Q: What does LDA give for trigonal Sn3Sr2BaO9 (space group P-3m1) (remark: doubtful)?
A: The reciprocal of the direction-averaged inverse hole effective mass is 0.955 m_0.

Task: estimate the HSE03 result for orthorhombic WTiO5 (space group Pmn21).
Answer: theoretical smallest direct gap 2.961 eV

Q: What does r²SCAN give for hexagonal SnCo2Au (space group P-6m2)?
A: The DOS near E_F (about ±0.4 eV) is 0.627 states/eV per atom, the spin polarization P close to the Fermi level is -43.93 % and the highest spin magnetic moment among all atomic sites is 1.581 μ_B.

Task: estimate the PBEsol result for rhombohedral Bi2Pd3S2 (space group R-3m).
Answer: DOS near E_F (about ±0.4 eV) 0.447 states/eV per atom

Q: What does PBEsol give for the point defect B(N) (next to 6 Ti) in rhombohedral ZrTiCN (space group R3m) (B doping level: 25%)?
A: The DOS near E_F (about ±0.4 eV) is 0.286 states/eV per atom.

Task: estimate the r²SCAN result for the neutral point defect V(S) in tetragonal zinc sulphide (space group I-4m2) (S-rich chemical potentials, 32 atoms per supercell, biaxial ε_∥ = -1.2% in (001)) (remark: doubtful: it includes the strain energy of another functional's geometry).
Answer: E_f 4.39 eV

Task: estimate the PET-OMAD-S (machine-learned potential) result for the (0001) facet of beta-tin nitride (5.2 Å thick film).
Answer: E_surf 1.70 J/m^2

Task: estimate the rSCAN result for a sheet of BiSbSeTe2 (space group C2/m) (2 layers).
Answer: E_vac − E_VBM 5.06 eV

Q: What does PBE give for the point defect Pb(Ga) in trigonal gallium phosphide (space group P3m1) (1 in every 18 substituted)?
A: The substitution energy E_sub is 2.23 eV.

Task: estimate the PBEsol+D3 result for orthorhombic AlGa3As2Sb2 (space group Pmm2).
Answer: theoretical energy gap between occupied and unoccupied states 0.016 eV

Q: What does HSE06@PBE give for trigonal In2Cd2O5 (space group P-3m1)?
A: The theoretical smallest direct gap is 1.747 eV.

Q: What does BLYP give for hexagonal rhenium diboride?
A: The DOS near E_F (about ±0.4 eV) is 0.223 states/eV per atom.

Task: estimate the PBE result for the (11-20) facet of CuPt-ordered GaInAs2 (space group R3m) (8.3 Å thick film).
Answer: E_vac − E_VBM 4.82 eV

Q: What does PBE give for rhombohedral GaInLi3 (space group R3m)?
A: The C33 is 83.12 GPa and the C44 is 22.10 GPa.

Q: What does LDA give for the (110) facet of bcc tantalum (7.0 Å thick film)?
A: The DOS near E_F (about ±0.2 eV) is 1.358 states/eV per atom.

Task: estimate the r²SCAN result for the (010) facet of MnP-type palladium monogermanide (space group Pnma) (5.4 Å thick film) (remark: doubtful: it includes the strain energy of another functional's geometry).
Answer: E_surf 1.20 J/m^2

Q: What does PBE give for a neutral N vacancy (site 2 of 3) in W4MoN5 (space group P-6m2) (40-atom cell)?
A: The DOS near E_F (about ±0.4 eV) is 0.447 states/eV per atom.

Task: estimate the PBEsol result for Zn substituting for Ni (site 3 of 3) in PdNi3Si4 (space group Pm) (16.7% Zn).
Answer: lattice parameter a 5.251 angstrom, lattice parameter b 3.450 angstrom, c 5.712 angstrom, average bond length at the dopant site (10 nearest neighbors) 2.592 angstrom and ΔV_atom/V_atom 3.326 %

Q: What does PBEsol give for hexagonal NbTaN2 (space group P-6m2)?
A: The average volume per atom is 10.4 Å³/atom.

Task: estimate the rVV10 result for the neutral point defect W(Te) in monoclinic W2Se3Te (space group Cm) (24-atom supercell).
Answer: average outward displacement of the defect's nearest neighbors -0.209 angstrom and maximum displacement of a host atom from its unrelaxed position 0.218 angstrom

Task: estimate the SevenNet-l3i5 (machine-learned potential) result for the (010) facet of monoclinic AlGa2PAs2 (space group Cm) (4.0 Å thick film).
Answer: E_surf 0.54 J/m^2

Q: What does HSE03 give for the neutral point defect V(P) (site 4 of 6) in trigonal AlGa2P3 (space group P3m1) (36-atom supercell)?
A: The theoretical largest spacing between adjacent energy levels near the Fermi level is 0.860 eV, the theoretical energy gap between occupied and unoccupied states is 0.000 eV and the highest spin magnetic moment among all atomic sites is 0.129 μ_B.

Task: estimate the PBEsol result for monoclinic HfGe5N4O6 (space group Cm) (remark: doubtful).
Answer: reciprocal of the direction-averaged inverse hole effective mass 1.684 m_0

Q: What does SevenNet-0+D3(BJ) (machine-learned potential) give for Ga3Al2InN6 (space group P31m)?
A: The bulk modulus K is 183 GPa.